{"formula": "InP (indium monophosphide)", "sg": "F-43m, cubic", "case": "recoil event initiated on the phosphorus sublattice, bonded to 4 In, 144-atom cell at 0 K, kicked along [-0.2 -1 -0.57], 29° from pointing at a bonded neighbour, on a line that passes 1.2 Å from the In atom 2.2 Å ahead, one trajectory after a recoil of 14.3 eV", "xc": "r2SCAN molecular dynamics", "number of indium vacancies remaining": 0.00, "number of phosphorus vacancies remaining": 1, "number of displaced atoms remaining (interstitial, off-site or antisite)": 3, "like-atom replacement count": 0.00, "final displacement of the primary knock-on atom [Å]": 3.1}